r2SCAN meta-GGA run on stannite CZGeSe, Ir substitutional on Ge, 1 in 4 finished: substitution energy = 1.7 eV